CuAgCaSi₂ in I4̄m2, No. 119 by AM05 => elastic stiffness constant C33 180.1 GPa, elastic stiffness constant C44 57.65 GPa, Poisson's ratio νH in the Hill approximation 0.273, polycrystalline P-wave velocity 5.622 km s⁻¹, isotropic aggregate VS 3.143 km s⁻¹, Debye temperature derived from elastic moduli 403.9 K
Au₂YSi₂ in I4/mmm, No. 139 by PBEsol => elastic stiffness constant C33 206.5 GPa, elastic stiffness constant C44 64.63 GPa, Poisson's ratio νH in the Hill approximation 0.333, polycrystalline P-wave velocity 4.443 km s⁻¹, isotropic aggregate VS 2.223 km s⁻¹, Debye temperature derived from elastic moduli 283.4 K
CuNiTe in P4/nmm, No. 129 by HSE06 => elastic stiffness constant C33 176.3 GPa, elastic stiffness constant C44 35.96 GPa, Poisson's ratio νH in the Hill approximation 0.338, polycrystalline P-wave velocity 4.162 km s⁻¹, isotropic aggregate VS 2.059 km s⁻¹, Debye temperature derived from elastic moduli 273.2 K
Ca4SbAs in P4/mmm by HSE06 => elastic stiffness constant C33 89.08 GPa, elastic stiffness constant C44 16.80 GPa, Poisson's ratio νH in the Hill approximation 0.250, polycrystalline P-wave velocity 4.713 km s⁻¹, isotropic aggregate VS 2.723 km s⁻¹, Debye temperature derived from elastic moduli 286.5 K